Computed values

## Mn5PtCoFe (Pmm2), with the lattice vectors of FeCoPtNi5
DFT (PBEsol) results
remark: doubtful
⟨d_NN⟩: 2.444 Å
mean distance d_avg of the 12 nearest atoms from the Mn site: 2.511 Å

## SnCoCuAg (Pmmm), +3% [010]/[100] shear strain
r2SCAN meta-GGA results
⟨d_NN⟩: 2.605 Å
shortest Cu nearest-neighbour distance: 2.605 Å
maximum distance from Cu to its first-shell neighbors: 2.906 Å

## Al3Au2In2Sb7 (R3m), with the lattice vectors of In2Ga2Al3Sb7
r2SCAN meta-GGA results
⟨d_NN⟩: 2.692 Å
mean distance d_avg of the 4 nearest atoms from the Au site: 2.668 Å

## V3Pd2Pt (P4/mmm), +2.4% uniaxial strain along [110], other dimensions held
r2SCAN meta-GGA results
⟨d_NN⟩: 2.705 Å
shortest V nearest-neighbour distance: 2.705 Å
maximum distance from V to its first-shell neighbors: 2.751 Å

## Ni3Mg5O8 (R-3m), magnetic moments in a 120° arrangement
DFT (PBEsol) results
⟨d_NN⟩: 2.084 Å

## Ga2NP (Pmma)
r2SCAN+D3(BJ) results
⟨d_NN⟩: 1.978 Å
lattice constant b: 3.581 Å
c-axis length: 6.366 Å
average Ga-site bond length (first coordination sphere): 1.936 Å

## Ga5N2P2As (Imm2), +2% uniaxial deformation along [010], cell otherwise fixed
r2SCAN meta-GGA results
⟨d_NN⟩: 2.201 Å
shortest P nearest-neighbour distance: 2.320 Å
maximum distance from P to its first-shell neighbors: 2.333 Å

## CdB2O4 (I4/m), -3.6% uniaxial deformation along [001], cell otherwise fixed
HSE06 hybrid DFT results
⟨d_NN⟩: 1.572 Å
shortest B nearest-neighbour distance: 1.463 Å
maximum distance from B to its first-shell neighbors: 1.463 Å